DFT results

trigonal Sc$_{2}$O [No. 164]; DFT-r2SCAN (remark: without LO-TO splitting); maximum zone-center phonon frequency (no LO-TO splitting) 403 cm⁻¹
tetragonal ordered PtGa$_{0.25}$Al$_{0.75}$ [No. 123]; DFT-r2SCAN; density of electronic states g(E) within roughly 0.2 eV on either side of the Fermi level 0.312 states/eV per atom
rhombohedral AuCo$_{3}$Ca$_{2}$ [No. 166]; AM05; average volume per atom 16.2 Å³ per atom
rhombohedral Bi$_{2}$AuGa [No. 160]; DFT-HSE06; density of electronic states g(E) within roughly 0.2 eV on either side of the Fermi level 0.422 states/eV per atom; mean Fermi velocity ⟨v$_{F}$⟩ 6.796 10⁵ m/s
rhombohedral SnInRhBa [No. 160]; DFT-PBEsol; density of electronic states g(E) within roughly 0.2 eV on either side of the Fermi level 0.656 states/eV per atom; mean Fermi velocity ⟨v$_{F}$⟩ 4.491 10⁵ m/s; Hill shear modulus 23.14 GPa; polycrystalline Young's modulus (Hill) 61.15 GPa; elastic tensor component C$_{11}$ 104.5 GPa; elastic tensor component C$_{12}$ 57.16 GPa
rhombohedral MgCs$_{2}$C$_{2}$O$_{6}$ [No. 166]; DFT (LDA) (remark: doubtful: it includes the strain energy of another functional's geometry); formation energy -2.11 eV atom⁻¹
L12 Co$_{3}$Ta, (111) biaxial strain, ε = +2.4%; EAM (force field); elastic strain energy 16.80 meV/atom; mean in-plane stress (negative in compression) 8.688 GPa
monoclinic Nb$_{2}$PbO$_{6}$ [No. 12], (001) biaxial strain, ε = -3%; MACE-MPA-0 (machine-learned potential); minimum optical phonon frequency ω$_{min}$ at the Γ point (imaginary modes negative) 55.35 cm⁻¹
monoclinic ZnBe$_{3}$SeTe$_{3}$ [No. 6], (100) biaxial strain, ε = +1%; GFN1-xTB (tight binding); minimum optical phonon frequency ω$_{min}$ at the Γ point (imaginary modes negative) 64.12 cm⁻¹
monoclinic ordered Ga$_{2}$Te$_{1.5}$S$_{0.5}$Se [No. 8]; DFT-r2SCAN; average volume per atom 32.0 Å³ per atom
GeSi6C7 [I-4m2]; DFT-r2SCAN; formation energy -0.25 eV atom⁻¹
tetragonal AlCdMnAgO$_{4}$ [No. 82]; rSCAN (remark: doubtful: it includes the strain energy of another functional's geometry); formation energy -1.85 eV atom⁻¹
cubic Ca$_{3}$SiO$_{5}$ [No. 215]; DFT (LDA) (remark: doubtful); harmonic average of the effective mass of holes over crystal directions 2.163 m₀
orthorhombic Cu$_{3}$Ag$_{2}$Mo$_{3}$ [No. 38]; DFT-r2SCAN; density of electronic states g(E) within roughly 0.2 eV on either side of the Fermi level 0.506 states/eV per atom
BeO [I4/m]; evGW0@PBEsol; computed direct band gap 9.471 eV [experiment: BeO (P63mc): band gap 10.6 eV]
tetragonal ordered TlCd$_{0.5}$Zn$_{0.5}$F$_{3}$ [No. 123], P = 8 GPa; DFT-r2SCAN; lattice parameter a 4.177 Å; c 8.219 Å; theoretical density 8.112 g/cm^3; mean nearest-neighbour distance 2.190 Å; shortest F–X distance (X in the first shell) 1.906 Å; distance from F to its farthest first-shell neighbor 2.089 Å